Ga2Al3Sb5 in R3m, at 4 GPa / r²SCAN / mean atomic volume 27.4 Å³ per atom
Ta3Ir5 in Amm2 / OFR2 / mean atomic volume 15.3 Å³ per atom
SrMg2SnSi in I4mm / BLYP / mean atomic volume 26.6 Å³ per atom
Ti4IrCu in P4/mmm / GGA-PBEsol / mean atomic volume 15.0 Å³ per atom
RbMoSO6 in P312 / r²SCAN / mean atomic volume 14.7 Å³ per atom
BaAu2SnTe4 in I222 / HSE / mean atomic volume 35.8 Å³ per atom
Li2AgAs in P63/mmc / DFT-LDA / mean atomic volume 16.0 Å³ per atom
TaSi2CGe2 in Imm2 / PET-MAD-S 1.6 (machine-learned potential) / mean atomic volume 17.7 Å³ per atom